DFT results

At the r2SCAN+D3(BJ) level, trigonal ZrMo₂O₈ (zirconium molybdate) (space group #164) (+2% strain along [11̄00], no Poisson relaxation) shows a ΔE vs. the undeformed cell of 1.996 meV atom⁻¹ and a longitudinal stress in uniaxial tension (+) or compression (−) of 2.529 GPa.
At the GFN1-xTB (tight binding) level, trigonal Pb₅ZnSe₃Te₃ (space group #156) shows a mean atomic volume of 27.3 A^3/atom.